Pt4S [P-421c, No. 114] by SevenNet-l3i5 (machine-learned potential) -> highest phonon frequency at q = 0 for the cell used in the calculation 307.8 cm^-1
CsRbSnI6 [P42/mmc] by PET-OMat-S (machine-learned potential) -> highest phonon frequency at q = 0 for the cell used in the calculation 150.4 cm^-1
BaPbHfNbO6 [P42/mmc] by MACE-MPA-0 (machine-learned potential) -> highest phonon frequency at q = 0 for the cell used in the calculation 678.2 cm^-1, total-energy difference E − E(ordered F-43m) -0.434 meV/atom
LiNbCoAl [P-43m] by PET-OMat-S (machine-learned potential) -> highest phonon frequency at q = 0 for the cell used in the calculation 496.8 cm^-1, total-energy difference E − E(ordered F-43m) 167.0 meV/atom
CmS2 [P21/m, No. 11], +1.6% uniaxial strain parallel to [001] by DFT (PBEsol) -> highest phonon frequency at q = 0 for the cell used in the calculation 304.5 cm^-1, maximum site-projected spin moment 6.547 μB, energy relative to the unstrained structure 2.050 meV/atom, uniaxial tensile stress (negative in compression) 2.154 GPa
Lu2NiO4 [Fmmm, No. 69] by PET-OMat-S (machine-learned potential) -> highest phonon frequency at q = 0 for the cell used in the calculation 828.1 cm^-1
Au3NbTe4 [Ima2, No. 46] by SevenNet-0 (machine-learned potential) -> highest phonon frequency at q = 0 for the cell used in the calculation 180.9 cm^-1, total-energy difference E − E(ordered P-43m) 98.88 meV/atom
Mo3IrPtAl3 [P3, No. 143], ordering with P3 symmetry, 58% of pairs unlike by MACE-MPA-0 (machine-learned potential) -> highest phonon frequency at q = 0 for the cell used in the calculation 378.1 cm^-1, total-energy difference E − E(ordered R3) -3.230 meV/atom
CaLaLiIn [P-43m, No. 215] by PET-MAD-S 1.6 (machine-learned potential) -> highest phonon frequency at q = 0 for the cell used in the calculation 247.2 cm^-1, total-energy difference E − E(ordered F-43m) 12.05 meV/atom
Y4BiTe3 [P2/c] by PET-MAD-S 1.6 (machine-learned potential) -> highest phonon frequency at q = 0 for the cell used in the calculation 162.0 cm^-1, total-energy difference E − E(ordered I4/mmm) -0.574 meV/atom
SrLi2SiTe4 [P-421m] by PET-OMAD-S (machine-learned potential) -> highest phonon frequency at q = 0 for the cell used in the calculation 391.3 cm^-1, total-energy difference E − E(ordered I-42m) 259.6 meV/atom
Li2TeF6 [P-31m, No. 162], ordering with P-31m symmetry, 33% of pairs unlike by SevenNet-0 (machine-learned potential) (remark: doubtful: it relaxed to a cell whose proportions differ from the given one's by over 8%) -> highest phonon frequency at q = 0 for the cell used in the calculation 463.5 cm^-1, energy difference ΔE with respect to the P-31m arrangement having 67% dissimilar-atom pairs 464.1 meV/atom
RbScGaF7 [Imma, No. 74] by SevenNet-l3i5+D3(BJ) (machine-learned potential) -> highest phonon frequency at q = 0 for the cell used in the calculation 568.2 cm^-1, total-energy difference E − E(ordered Amm2) -10.34 meV/atom
Ag3TeSe4 [Imma, No. 74] by PET-OMAD-S (machine-learned potential) -> highest phonon frequency at q = 0 for the cell used in the calculation 186.3 cm^-1, energy difference ΔE with respect to the C2/m arrangement having 42% dissimilar-atom pairs 14.27 meV/atom
Rb2CdPbTe4 [P42/mcm, No. 132] by PET-OMat-S (machine-learned potential) -> highest phonon frequency at q = 0 for the cell used in the calculation 134.5 cm^-1, total-energy difference E − E(ordered I-42m) 40.78 meV/atom
Rb2BaIrO4 [P-4m2, No. 115] by SevenNet-0 (machine-learned potential) -> highest phonon frequency at q = 0 for the cell used in the calculation 701.1 cm^-1
ReNiSn [P-42m, No. 111] by PET-OMat-S (machine-learned potential) -> highest phonon frequency at q = 0 for the cell used in the calculation 259.2 cm^-1, total-energy difference E − E(ordered F-43m) -44.45 meV/atom
AgBiSiSe4 [C2], C2 order by PET-OMAD-S (machine-learned potential) -> highest phonon frequency at q = 0 for the cell used in the calculation 435.7 cm^-1, total-energy difference E − E(ordered I-4) 15.66 meV/atom
FePbGe [P42/mcm, No. 132] by MACE-MPA-0 (machine-learned potential) -> highest phonon frequency at q = 0 for the cell used in the calculation 182.7 cm^-1, total-energy difference E − E(ordered Ima2) 22.90 meV/atom
Ti2MoSn [P42/mmc, No. 131] by PET-OMat-S (machine-learned potential) -> highest phonon frequency at q = 0 for the cell used in the calculation 324.6 cm^-1
NaBaAgHfS4 [P-42c, No. 112] by MACE-MPA-0 (machine-learned potential) -> highest phonon frequency at q = 0 for the cell used in the calculation 357.7 cm^-1, total-energy difference E − E(ordered I-4) 7.653 meV/atom
Ag3VSe4 [Ima2, No. 46] by SevenNet-l3i5 (machine-learned potential) -> highest phonon frequency at q = 0 for the cell used in the calculation 291.1 cm^-1, total-energy difference E − E(ordered P-43m) 166.0 meV/atom
Li2CdGeSe2Te2 [Aem2, No. 39] by PET-OMAD-S+D3(BJ) (machine-learned potential) -> highest phonon frequency at q = 0 for the cell used in the calculation 455.6 cm^-1, total-energy difference E − E(ordered Fmm2) 86.97 meV/atom
CuCdGaS3 [Cm, No. 8], ordering with P1 symmetry, 57% of pairs unlike by DFT (PBEsol) -> highest phonon frequency at q = 0 for the cell used in the calculation 362.6 cm^-1, total-energy difference E − E(ordered Cm) 13.26 meV/atom